Computed values

GFN1-xTB (tight binding) run on Si2CN4 [Aea2], +1% biaxial strain in the (001) plane finished: mean atomic volume = 14.5 Å³ per atom
PBE+U run on CaFeNbO5 [Cc] finished: net magnetization = 0.00 μ_B/atom
GFN1-xTB (tight binding) run on cubic aluminum phosphide finished: relative energy vs. the wurtzite polymorph = -4.44 meV per atom
PET-OMat-S (machine-learned potential) run on Zr3Mn [No. 123] (remark: without LO-TO splitting) finished: ω_max(Γ) = 200 cm-1